Calculated properties

Calculations on NbIr2Al [Fm-3m, #225] with r2SCAN+rVV10 yield a calculated bandgap of 0.00 eV. Calculations on Sc6YGaO12 [R-3, #148] with DFT (r2SCAN) (remark: without LO-TO splitting) yield a maximum zone-center phonon frequency (no LO-TO splitting) of 652 cm^-1. Calculations on Sc3CoAl3Ge2 [P-62m] with DFT (PBEsol) yield a DOS within ~0.4 eV of EF of 0.364 states/eV per atom. Calculations on SnGe2SiO8 [P2/m, #10] with DFT (PBEsol) yield a cell volume per atom of 9.7 Å³/atom.